Calculated properties

Q: What does PBE+SOC give for a two-dimensional (2D) nanosheet of PtSe2 (platinum diselenide)?
A: The electron affinity (EA) is 4.35 eV.

Q: What does LDA give for a two-dimensional (2D) nanosheet of BiAsSe2Te (-2% biaxial strain in its plane) (remark: doubtful)?
A: The electron affinity (EA) is 5.01 eV.

Q: What does PBE+SOC give for a two-dimensional (2D) nanosheet of SnSSe (+3% biaxial strain in its plane) (remark: doubtful)?
A: The electron affinity (EA) is 5.24 eV.

Task: estimate the HSE06 result for a two-dimensional (2D) nanosheet of GeBiInTe4 (+2.4% uniaxial strain along a shortest lattice vector, other dimensions held) (remark: doubtful).
Answer: electron affinity (EA) 5.28 eV